Calculated properties

Crystal	Case	Theory	Remark	Result
free-standing (110) slab of polar orthorhombic (Pca21) Hf₀.₅Zr₀.₅O₂ with 10 cation layers	P ∥ c, alternating Hf/Zr planes, unpassivated	r²SCAN+rVV10	not checked against measurements	separation of cation layers 1 and 2 (layer 1 outermost, mean of the two faces) 1.301 Å; separation of cation layers 2 and 3 (layer 1 outermost, mean of the two faces) 2.218 Å; separation of cation layers 3 and 4 (layer 1 outermost, mean of the two faces) 1.498 Å; separation of cation layers 4 and 5 (layer 1 outermost, mean of the two faces) 2.101 Å; separation of cation layers 5 and 6 (layer 1 outermost, mean of the two faces) 1.542 Å
free-standing (010) slab of polar orthorhombic (Pca21) HfO₂ with 6 cation layers	c as the polar axis, uptake of 1 H₂O per surface in a 26 Å² cell	r²SCAN+rVV10	not checked against measurements	separation of cation layers 1 and 2 (layer 1 outermost, mean of the two faces) 2.293 Å; separation of cation layers 2 and 3 (layer 1 outermost, mean of the two faces) 2.690 Å; separation of cation layers 3 and 4 (layer 1 outermost, mean of the two faces) 2.317 Å
a free-standing (011) film of 7 cation layers cut from non-polar orthorhombic (Pbcn) ZrO2	indexed on a 5.0 × 5.6 × 5.2 Å cell, bare	r²SCAN+rVV10	not checked against measurements; the Pbcn crystal isn't quite a minimum; the film left that phase as it relaxed, and what it became depends on the search	separation of cation layers 1 and 2 (layer 1 outermost, mean of the two faces) 1.482 Å; separation of cation layers 2 and 3 (layer 1 outermost, mean of the two faces) 1.951 Å; separation of cation layers 3 and 4 (layer 1 outermost, mean of the two faces) 1.782 Å